Q: What does r²SCAN give for a (011)-oriented surface of Nb11Ta (#71) (Nb-terminated, with Nb, Nb, Nb, Nb and Ta beneath)?
A: The WF is 3.73 eV.

Task: estimate the r²SCAN result for a (001)-oriented surface of Al2Zn2La (#139) (terminated by a half layer of La, with Zn beneath).
Answer: WF 2.18 eV

Q: What does r²SCAN give for the (10-11) surface of C14 TiZn2 (P63/mmc) (ending in Ti over TiZn)?
A: The WF is 3.75 eV.

Q: What does r²SCAN give for a (001)-oriented surface of Cu2As (#129) (Cu-terminated, with As beneath)?
A: The WF is 4.86 eV.

Q: What does r²SCAN give for a (001)-oriented surface of ZnRh3Mg2 (#65) (terminated by a half layer of Rh, with Mg2Zn beneath)?
A: The WF is 4.01 eV.

Task: estimate the r²SCAN result for the (001) surface of La2Pd4GaSi3 (P-4m2) (ending in half a plane of La over Si).
Answer: WF 2.01 eV

Task: estimate the r²SCAN result for a (10-11)-oriented surface of AlRu3Sc4 (#166) (Sc-terminated, with Ru, Sc and Ru beneath).
Answer: WF 3.20 eV

Q: What does r²SCAN give for a (11-21)-oriented surface of In3Au2AgY3 (#189) (AgIn-terminated, with Y beneath)?
A: The WF is 4.07 eV.

Task: estimate the r²SCAN result for a (110)-oriented surface of Rh3Ca4H12 (#229) (terminated by 2 H, with Ca2RhH2 beneath).
Answer: WF 3.25 eV

Task: estimate the r²SCAN result for a (001)-oriented surface of CrV2Ge (#131) (Cr-terminated, with V2Ge beneath).
Answer: WF 3.74 eV

Task: estimate the r²SCAN result for the (011) surface of NiSnTe (Pmn21) (ending in Sn over 2 Ni).
Answer: WF 4.51 eV

Q: What does r²SCAN give for a (001)-oriented surface of ZrYAs (#139) (Y-terminated, with As beneath)?
A: The WF is 2.59 eV.

Q: What does r²SCAN+rVV10 give for a (010)-oriented surface of Y4PTe3 (#65) (Y2PTe-terminated, with Y beneath)?
A: The WF is 2.89 eV.

Task: estimate the r²SCAN+rVV10 result for a (001)-oriented surface of RuBaGe (#129) (Ba-terminated, with Ge beneath).
Answer: WF 2.32 eV

Task: estimate the r²SCAN result for a (011)-oriented surface of FeW3Ta4 (#47) (TaW-terminated, with TaW and TaW beneath).
Answer: WF 3.97 eV

Q: What does r²SCAN give for a (10-11)-oriented surface of Mo4Zr9B (#194) (Zr-terminated, with 2 Mo beneath)?
A: The WF is 3.73 eV.